Relaxed structures from a DFT study of atomic Si adsorbed on Co/Si-terminated CoSi2(110)

They can include metastable forms and reference structures, such as a clean host or a free molecule. Learned potentials proposed many of the starting structures, and made any amorphous part.

A slab (Co30Si61), relaxed in rev-vdW-DF2 with the first 54 atoms held:
91
Lattice="11.3475 0 0 -3.7825 10.6985 0 0 0 22.5" pbc="T T F"
Co 0 0 6
Si 6.935 0.446 6
Si 9.456 1.337 6
Co 5.043 1.783 6
Si 0.63 2.229 6
Si 3.152 3.12 6
Co -1.261 3.566 6
Si 5.674 4.012 6
Si 8.195 4.904 6
Co 3.783 5.349 6
Si -0.63 5.795 6
Si 1.891 6.687 6
Co -2.522 7.132 6
Si 4.413 7.578 6
Si 6.935 8.47 6
Co 2.522 8.915 6
Si -1.891 9.361 6
Si 0.63 10.253 6
Si 1.261 0.446 7.891
Co 8.195 0.892 7.891
Si 3.783 1.337 7.891
Si 6.304 2.229 7.891
Co 1.891 2.675 7.891
Si 8.826 3.12 7.891
Si 0 4.012 7.891
Co 6.935 4.458 7.891
Si 2.522 4.904 7.891
Si 5.043 5.795 7.891
Co 0.63 6.241 7.891
Si 7.565 6.687 7.891
Si -1.261 7.578 7.891
Co 5.674 8.024 7.891
Si 1.261 8.47 7.891
Si 3.782 9.361 7.891
Co -0.63 9.807 7.891
Si 6.304 10.253 7.891
Co 0 0 9.783
Si 6.935 0.446 9.783
Si 9.456 1.337 9.783
Co 5.043 1.783 9.783
Si 0.63 2.229 9.783
Si 3.152 3.12 9.783
Co -1.261 3.566 9.783
Si 5.674 4.012 9.783
Si 8.195 4.904 9.783
Co 3.783 5.349 9.783
Si -0.63 5.795 9.783
Si 1.891 6.687 9.783
Co -2.522 7.132 9.783
Si 4.413 7.578 9.783
Si 6.935 8.47 9.783
Co 2.522 8.915 9.783
Si -1.891 9.361 9.783
Si 0.63 10.253 9.783
Co 8.199 0.883 11.647
Co 1.888 2.684 11.647
Co 6.933 4.463 11.646
Co 0.64 6.241 11.623
Co 5.664 8.024 11.623
Co -0.629 9.802 11.646
Si 1.258 0.447 11.695
Si 3.788 1.342 11.691
Si 6.299 2.224 11.691
Si 8.829 3.12 11.695
Si -0.023 4.017 11.699
Si 2.541 4.914 11.711
Si 5.023 5.795 11.71
Si 7.573 6.702 11.692
Si -1.269 7.563 11.692
Si 1.281 8.47 11.71
Si 3.763 9.351 11.711
Si 6.327 10.248 11.699
Si 6.917 0.415 13.523
Si 9.457 1.331 13.524
Si 0.63 2.236 13.524
Si 3.17 3.151 13.523
Si 5.639 4.027 13.521
Si 8.184 4.901 13.525
Si -1.88 9.364 13.525
Si 0.666 10.238 13.521
Co 0.017 0.004 13.571
Co 5.043 1.783 13.56
Co 10.07 3.562 13.571
Co 3.77 5.391 13.625
Si -0.624 5.799 13.579
Si 1.701 6.617 13.57
Co -2.522 7.132 13.557
Si 4.604 7.649 13.57
Si 6.928 8.466 13.579
Co 2.534 8.873 13.626
Si 3.152 7.131 15.325

A slab (Co30Si61), relaxed in rev-vdW-DF2 with the first 54 atoms held:
91
Lattice="11.3475 0 0 -3.7825 10.6985 0 0 0 22.5" pbc="T T F"
Co 0 0 6
Si 6.935 0.446 6
Si 9.456 1.337 6
Co 5.043 1.783 6
Si 0.63 2.229 6
Si 3.152 3.12 6
Co -1.261 3.566 6
Si 5.674 4.012 6
Si 8.195 4.904 6
Co 3.783 5.349 6
Si -0.63 5.795 6
Si 1.891 6.687 6
Co -2.522 7.132 6
Si 4.413 7.578 6
Si 6.935 8.47 6
Co 2.522 8.915 6
Si -1.891 9.361 6
Si 0.63 10.253 6
Si 1.261 0.446 7.891
Co 8.195 0.892 7.891
Si 3.783 1.337 7.891
Si 6.304 2.229 7.891
Co 1.891 2.675 7.891
Si 8.826 3.12 7.891
Si 0 4.012 7.891
Co 6.935 4.458 7.891
Si 2.522 4.904 7.891
Si 5.043 5.795 7.891
Co 0.63 6.241 7.891
Si 7.565 6.687 7.891
Si -1.261 7.578 7.891
Co 5.674 8.024 7.891
Si 1.261 8.47 7.891
Si 3.782 9.361 7.891
Co -0.63 9.807 7.891
Si 6.304 10.253 7.891
Co 0 0 9.783
Si 6.935 0.446 9.783
Si 9.456 1.337 9.783
Co 5.043 1.783 9.783
Si 0.63 2.229 9.783
Si 3.152 3.12 9.783
Co -1.261 3.566 9.783
Si 5.674 4.012 9.783
Si 8.195 4.904 9.783
Co 3.783 5.349 9.783
Si -0.63 5.795 9.783
Si 1.891 6.687 9.783
Co -2.522 7.132 9.783
Si 4.413 7.578 9.783
Si 6.935 8.47 9.783
Co 2.522 8.915 9.783
Si -1.891 9.361 9.783
Si 0.63 10.253 9.783
Co 8.187 0.947 11.63
Co 1.826 2.612 11.648
Co 6.926 4.46 11.621
Co 0.697 6.281 11.633
Si 3.825 9.397 11.582
Si 6.257 10.249 11.585
Si 3.771 1.352 11.692
Si 6.255 2.252 11.679
Si 8.847 3.178 11.685
Si -0.007 4.049 11.709
Si 2.531 4.853 11.706
Si 5.016 5.752 11.685
Si 7.605 6.657 11.675
Si -1.243 7.532 11.694
Co 5.681 8.002 11.67
Si 1.354 8.492 11.748
Si 1.179 0.397 11.753
Co -0.63 9.79 11.81
Si -2.111 9.254 13.477
Si 0.871 10.291 13.475
Si 6.983 0.696 13.633
Si 9.336 1.524 13.614
Co 4.995 1.85 13.589
Si 0.527 2.18 13.566
Si 2.993 3.029 13.583
Co -1.278 3.711 13.595
Si 5.749 4.035 13.571
Si 8.05 4.819 13.6
Co 3.784 5.222 13.586
Si -0.392 5.881 13.618
Si 1.986 6.729 13.565
Co -2.447 6.967 13.59
Co 2.908 9.048 13.604
Co 7.205 10.528 13.603
Si 4.554 7.356 13.652
Si 6.94 8.162 13.668
Si 5.073 9.745 14.379

A slab (Co30Si61), relaxed in rev-vdW-DF2 with the first 54 atoms held:
91
Lattice="11.3475 0 0 -3.7825 10.6985 0 0 0 22.5" pbc="T T F"
Co 0 0 6
Si 6.935 0.446 6
Si 9.456 1.337 6
Co 5.043 1.783 6
Si 0.63 2.229 6
Si 3.152 3.12 6
Co -1.261 3.566 6
Si 5.674 4.012 6
Si 8.195 4.904 6
Co 3.783 5.349 6
Si -0.63 5.795 6
Si 1.891 6.687 6
Co -2.522 7.132 6
Si 4.413 7.578 6
Si 6.935 8.47 6
Co 2.522 8.915 6
Si -1.891 9.361 6
Si 0.63 10.253 6
Si 1.261 0.446 7.891
Co 8.195 0.892 7.891
Si 3.783 1.337 7.891
Si 6.304 2.229 7.891
Co 1.891 2.675 7.891
Si 8.826 3.12 7.891
Si 0 4.012 7.891
Co 6.935 4.458 7.891
Si 2.522 4.904 7.891
Si 5.043 5.795 7.891
Co 0.63 6.241 7.891
Si 7.565 6.687 7.891
Si -1.261 7.578 7.891
Co 5.674 8.024 7.891
Si 1.261 8.47 7.891
Si 3.782 9.361 7.891
Co -0.63 9.807 7.891
Si 6.304 10.253 7.891
Co 0 0 9.783
Si 6.935 0.446 9.783
Si 9.456 1.337 9.783
Co 5.043 1.783 9.783
Si 0.63 2.229 9.783
Si 3.152 3.12 9.783
Co -1.261 3.566 9.783
Si 5.674 4.012 9.783
Si 8.195 4.904 9.783
Co 3.783 5.349 9.783
Si -0.63 5.795 9.783
Si 1.891 6.687 9.783
Co -2.522 7.132 9.783
Si 4.413 7.578 9.783
Si 6.935 8.47 9.783
Co 2.522 8.915 9.783
Si -1.891 9.361 9.783
Si 0.63 10.253 9.783
Si 1.306 0.465 11.599
Si 3.737 1.318 11.598
Co 1.881 2.71 11.628
Co 0.631 6.24 11.634
Co -0.62 9.772 11.627
Si 6.224 2.19 11.745
Si 8.83 3.136 11.692
Si -0.035 4.034 11.672
Co 6.881 4.406 11.68
Si 2.541 4.942 11.675
Si 5.038 5.826 11.696
Si 7.571 6.656 11.696
Si -1.279 7.54 11.675
Co 5.727 8.076 11.68
Si 1.296 8.447 11.672
Si 3.779 9.346 11.692
Si 6.383 10.293 11.745
Co 8.195 0.892 11.803
Si 6.712 0.408 13.489
Si 9.677 1.376 13.489
Si 5.555 3.922 13.535
Si 8.152 4.873 13.532
Si -0.584 5.823 13.544
Si 1.845 6.659 13.544
Si 4.455 7.61 13.531
Si 7.052 8.56 13.535
Co 0.36 0.14 13.618
Co 4.682 1.645 13.617
Si 0.674 2.455 13.619
Si 3.014 3.271 13.602
Co -1.273 3.622 13.582
Co 3.782 5.406 13.574
Co 8.827 7.077 13.574
Co 2.533 8.861 13.581
Si -1.754 9.213 13.601
Si 0.585 10.027 13.619
Si 2.52 0.894 14.495

A slab (Co30Si61), relaxed in rev-vdW-DF2 with the first 54 atoms held:
91
Lattice="11.3475 0 0 -3.7825 10.6985 0 0 0 22.5" pbc="T T F"
Co 0 0 6
Si 6.935 0.446 6
Si 9.456 1.337 6
Co 5.043 1.783 6
Si 0.63 2.229 6
Si 3.152 3.12 6
Co -1.261 3.566 6
Si 5.674 4.012 6
Si 8.195 4.904 6
Co 3.783 5.349 6
Si -0.63 5.795 6
Si 1.891 6.687 6
Co -2.522 7.132 6
Si 4.413 7.578 6
Si 6.935 8.47 6
Co 2.522 8.915 6
Si -1.891 9.361 6
Si 0.63 10.253 6
Si 1.261 0.446 7.891
Co 8.195 0.892 7.891
Si 3.783 1.337 7.891
Si 6.304 2.229 7.891
Co 1.891 2.675 7.891
Si 8.826 3.12 7.891
Si 0 4.012 7.891
Co 6.935 4.458 7.891
Si 2.522 4.904 7.891
Si 5.043 5.795 7.891
Co 0.63 6.241 7.891
Si 7.565 6.687 7.891
Si -1.261 7.578 7.891
Co 5.674 8.024 7.891
Si 1.261 8.47 7.891
Si 3.782 9.361 7.891
Co -0.63 9.807 7.891
Si 6.304 10.253 7.891
Co 0 0 9.783
Si 6.935 0.446 9.783
Si 9.456 1.337 9.783
Co 5.043 1.783 9.783
Si 0.63 2.229 9.783
Si 3.152 3.12 9.783
Co -1.261 3.566 9.783
Si 5.674 4.012 9.783
Si 8.195 4.904 9.783
Co 3.783 5.349 9.783
Si -0.63 5.795 9.783
Si 1.891 6.687 9.783
Co -2.522 7.132 9.783
Si 4.413 7.578 9.783
Si 6.935 8.47 9.783
Co 2.522 8.915 9.783
Si -1.891 9.361 9.783
Si 0.63 10.253 9.783
Si 1.306 0.465 11.586
Si 3.738 1.317 11.587
Co 1.883 2.713 11.647
Co 6.87 4.407 11.641
Co 0.631 6.241 11.622
Co 5.738 8.075 11.641
Co -0.622 9.767 11.646
Si 8.812 3.151 11.694
Si -0.044 4.038 11.678
Si 2.546 4.954 11.685
Si 5.035 5.838 11.708
Si 7.573 6.644 11.708
Si -1.286 7.528 11.685
Si 1.306 8.444 11.678
Si 3.796 9.332 11.694
Co 8.196 0.892 11.808
Si 6.217 2.194 11.751
Si 6.392 10.288 11.751
Si 6.707 0.378 13.478
Si 9.685 1.408 13.477
Co 0.37 0.15 13.606
Co 4.674 1.635 13.607
Si 0.654 2.502 13.647
Si 3.023 3.318 13.628
Co 10.029 3.678 13.591
Si 5.58 3.965 13.567
Si 8.003 4.817 13.597
Co 3.775 5.476 13.591
Si -0.523 5.848 13.582
Si 1.787 6.635 13.581
Co 8.834 7.004 13.591
Si 4.602 7.663 13.596
Si 7.03 8.517 13.566
Co 2.578 8.807 13.591
Si -1.763 9.164 13.627
Si 0.606 9.983 13.645
Si 2.521 0.894 14.397
